Calculated properties

formula & space group & functional & remark & mixing energy relative to InAlN₂ and ScAlN₂ in the P3m1 structure [meV/atom] \\
\hline
ScIn₂Al₃N₆ (scandium indium aluminum nitride) & P3m1 & RPBE & doubtful: it includes the strain energy of another functional's geometry & 2.121 \\